DFT results

r2SCAN gives Sc5Zn2Sn in I4/mcm a bulk modulus B of 75 GPa.

r2SCAN predicts that CaLaGa3O7 in No. 35 has an average QTAIM atomic volume of Ca of 12.8 Å^3, an average QTAIM atomic volume of La of 18.9 Å^3, an average QTAIM atomic volume of Ga of 8.9 Å^3 and an average QTAIM atomic volume of O of 15.4 Å^3.